Computed values

The reaction Ge2H6(g) → GeH3* + GeH3* (dissociative adsorption) at neighbouring atoms of two dimers in one row (bare Si and bare Si) on otherwise H-saturated Si(001)(2×1) (2.36 nm² cell) was studied in transition-state theory on rev-vdW-DF2//r2SCAN+rVV10 (remark: r2SCAN+rVV10 missed its lab check on barriers; a lower path may exist), where its log₁₀ of the first-order rate constant for reaction from the adsorbed state, in s⁻¹, at 800 °C equals 10.4 and its log₁₀ of the first-order rate constant for reaction from the adsorbed state, in s⁻¹, at 1000 °C equals 10.6.
The etch step (*O)2SiF2 + HF(g) + HF(g) → (*O)SiF3 + *OH + HF(g) (HF breaking the Si-O back bond, with a second HF as the proton's relay; once the site has reacted with 1 HF) on α-cristobalite SiO2(101) with 4.9 ≡Si-OH per nm² (one OH per surface Si bearing it) (1.63 nm² cell) was studied in transition-state theory on ωB97M-V//r2SCAN+rVV10 (remark: r2SCAN+rVV10 missed its lab check on barriers; a higher saddle may lie on the way), where its log10 of the first-order rate constant in s⁻¹ for reaction of the adsorbed reactant at 25 °C equals -12.2, its log10 of the first-order rate constant in s⁻¹ for reaction of the adsorbed reactant at 250 °C equals -2.0 and its log10 of the first-order rate constant in s⁻¹ for reaction of the adsorbed reactant at 600 °C equals 3.3.